Computed values

- Ti4N5 in I4/m, no. 87, slab: large: r2SCAN (remark: −0.96 eV on another face) r2SCAN-calculated hydrogen adsorption energy ΔE_H -0.68 eV
- NbMoTe3I in C2/m, no. 12: r²SCAN+rVV10 ΔE_f -0.45 eV/atom
- LiCuMgSnS4 in Pc, (010) surface: r2SCAN surface energy σ 0.44 J/m²
- InAlTe2 in I4/mcm, no. 140: r2SCAN density 5.27 g/cm^3, energy relative to the most stable decomposition products 9 meV/atom, cohesion energy 3.10 eV/atom
- TbTa3O9 in C2/m: HSE06 density 7.85 g/cm^3, energy relative to the most stable decomposition products 47 meV/atom
- MgScO(BO3) in Pnma: r2SCAN density 3.35 g/cm^3, energy relative to the most stable decomposition products 34 meV/atom, cohesion energy 6.50 eV/atom [experiment: density 3.325 g/cm³ (warwickite, X-ray diffraction)]
- ZnUO4 in P21/c: r2SCAN density 7.74 g/cm^3, energy relative to the most stable decomposition products 18 meV/atom, cohesion energy 5.74 eV/atom
- PrPd2Ga2 in P4/nmm: r2SCAN B_0 112 GPa
- Ca5Y2O8 in Immm, no. 71: r2SCAN density 3.81 g/cm^3, energy relative to the most stable decomposition products 97 meV/atom, cohesion energy 6.10 eV/atom
- BeThPO4N in P21/c, no. 14: r2SCAN ΔE_f -2.83 eV/atom
- ReAg63Al8 in I4/mmm, no. 139: r2SCAN B_0 107 GPa
- Ca3AuN in Pm-3m: PBEsol magnetic moment 0.00 μB/atom
- TlInF4 in Pbcm, no. 57: r2SCAN magnetic moment 0.00 μB/atom
- Hf2CN in R-3m, (10-14) surface: r2SCAN surface energy σ 1.74 J/m²
- LiZn3InS5 in P1, no. 1, P_S: r²SCAN+rVV10, against HSE06's band edges donor level below the CBM 2.65 eV, depth of the impurity acceptor level above the top of the valence band 0.58 eV, deepest defect level measured from the nearest band edge 0.58 eV
- rock-salt barium telluride in Fm-3m, no. 225: PBE0 theoretical minimum direct band gap 3.40 eV, density 5.03 g/cm^3 [experiment: density 5.13 g/cm³ (298 K)]